r2SCAN+rVV10 and r2SCAN predicts that InGeTe₃ (P-31m) has a frequency ω of the strongest infrared-active mode of 108 cm-1, an absolute infrared intensity of the most intense band of 336 km/mol, a combined IR intensity of all vibrational modes of 765 km/mol and a maximum polar-mode LO frequency ωLO of 241 cm-1. r2SCAN + spin-orbit coupling gives BiSbTe (Pnma) (remark: The undoped crystal's own electrons and holes change the coefficient by 10 μV/K or more up to 10²⁰ per cm³ at 300 K, up to 10²⁰ at 600 K and up to 10²¹ at 900 K, and the second set's often at heavier doping and lower temperature too. Those values, of which some even have their sign reversed, hang on the overlap, and on giving electrons and holes the same relaxation time. r2SCAN can close a real gap. HSE06 gives these bands no gap) an intrinsic σ/τ along c at 300 K of 3.3 ×10¹⁸ per Ω m s, an intrinsic σ/τ along c at 600 K of 5.4 ×10¹⁸ per Ω m s and an intrinsic σ/τ along c at 900 K of 8.0 ×10¹⁸ per Ω m s. DFT-r2SCAN gives ZnGeTeO6 (P312) (at 600 K) a κL of 3.7 W/(m K), a lattice thermal conductivity κl in the absence of isotopic disorder of 3.7 W/(m K), a lattice thermal conductivity at a crystallite size of 100 nm of 3.1 W/(m K), a thermal diffusivity of the lattice of 1.1 mm²/s, a CV per unit volume of 3.49 MJ/(m³ K) and an anharmonic phonon linewidth as a percentage of phonon frequency (weighted by heat capacity) of 3.7. HSE06 + spin-orbit coupling gives electron transport in Cu₄Al (P2₁3) an absolute Seebeck coefficient S(T = 300 K) at doping level N = 1e+18 cm⁻³ of 1 uV/K, an absolute Seebeck coefficient S(T = 300 K) at doping level N = 1e+19 cm⁻³ of 1 uV/K, an absolute Seebeck coefficient S(T = 300 K) at doping level N = 1e+20 cm⁻³ of 1 uV/K and an absolute Seebeck coefficient S(T = 300 K) at doping level N = 1e+21 cm⁻³ of 1 uV/K.